First-principles data

compound, case, method, remark, result
"Ir(111), with a quarter layer of O in fcc hollows (2×2)", "C atom (bonded to H and 2 C, and to Ir of the surface; one of 3 alike) of intact adsorbed CpH, coverage 0.98 per nm²", PBEsol ΔSCF on r2SCAN+rVV10 geometries, not checked against measurements; a bond of the surface opens, "core-level C 1s binding-energy shift (relative to C bonded to H and 2 C in gaseous CpH, a mean over 3 such atoms, after adding the adsorbate-free surface's work function) -0.66 eV"
interstitial O near the interface of amorphous HfO2 on amorphous Al2O3, "3.2 Å into the amorphous HfO2 from interface 2, bonded to 1 Al + 1 Hf + 1 O at charge +2, bonded to 1 Al + 2 Hf at charge -2", HSE06, one site in one model, "total spin magnetisation in charge state -1 1 μB; shortest bond length of the O atom, to Hf, charge state -1 2.118 Å; atomic charge of O in the intrinsic atomic orbital basis, charge state -1 -0.47 e; largest atomic Hirshfeld spin population, on O, charge state -1 0.75 μB"